First-principles data

We ran PBEsol on HSE06 geometries on a vacancy of O next to a vacancy of Si in alpha-quartz SiO2 (P3221) (charge -1, spin 1/2, about C1 symmetry, nucleus: O with 1 Si at 1.59 Å, with the most spin) and found that its ¹⁷O isotropic hyperfine coupling constant is -44.6 MHz, its axial component of the ¹⁷O hyperfine tensor, (A∥ − A_iso)/2 is -68.5 MHz, its ¹⁷O NQCC is -7.02 MHz and its atomic spin population (Voronoi partitioning) is 0.465 electrons.

When Cu incorporated on the Hf sublattice in monoclinic HfO2 (P21/c, No. 14) (charge -2, spin 1/2, about C1 symmetry, nucleus: O with 1 Cu at 2.11 Å and 3 Hf at 2.12 to 2.22 Å, 2.11 Å from the atom with the most spin) is calculated with HSE06, the ¹⁷O isotropic hyperfine coupling constant is -40.0 MHz, the axial component of the ¹⁷O hyperfine tensor, (A∥ − A_iso)/2 is -11.5 MHz, the ¹⁷O NQCC is -1.42 MHz, the EFG asymmetry (Vxx − Vyy)/Vzz is 0.41, the atomic spin population (Voronoi partitioning) is 0.063 electrons and the atomic s spin population ρs (PAW sphere) is 0.005 electrons.